DFT results

Crystal  Space group  Case  Functional  Remark  Defect formation enthalpy ΔH_f [eV]
Hf2TiCN2  P3m1  neutral Hf-on-Ti antisite (next to 6 N), 36-atom cell, from the pure elements  PBE  -  -0.23
monoclinic Hf2TiNiSi8  No. 6  neutral native Hf interstitial (Hf_i), 24-site supercell, all Δμ = 0 relative to the elemental phases  LAK  doubtful: it includes the strain energy of another functional's geometry  3.45
monoclinic ordered Ga0.5Al0.5As0.25Sb0.75  No. 6  neutral Ga-on-Sb antisite defect (Ga_Sb) (site 1 of 3), 32-site supercell, all Δμ = 0 relative to the elemental phases  PET-OMat-S (machine-learned potential)  -  1.49
trigonal ordered W0.25Mo0.75Se1.25Te0.75  No. 156  neutral Se-on-Te antisite defect (Se_Te) (site 1 of 3), 36-site supercell, all Δμ = 0 relative to the elemental phases  rev-vdW-DF2  -  -0.84
trigonal Ti3Co3GeSi2  No. 157  neutral Ti-on-Si antisite defect (Ti_Si), 27-site supercell, all Δμ = 0 relative to the elemental phases  PBEsol  doubtful: it includes the strain energy of another functional's geometry  2.56
orthorhombic perovskite RbNbO3  -  neutral Rb-site vacancy (V_Rb), 30-site supercell, all Δμ = 0 relative to the elemental phases  PBE  doubtful: it includes the strain energy of another functional's geometry  3.94
monoclinic ordered CdSe0.4Te0.6  No. 8  neutral Te-site vacancy (V_Te) (site 2 of 3), 30-site supercell, all Δμ = 0 relative to the elemental phases  PBE  -  2.30
trigonal Ga3PAs2  No. 156  neutral P-on-Ga antisite defect (P_Ga) (site 3 of 6), 36-site supercell, all Δμ = 0 relative to the elemental phases  MACE-MPA-0 (machine-learned potential)  -  1.91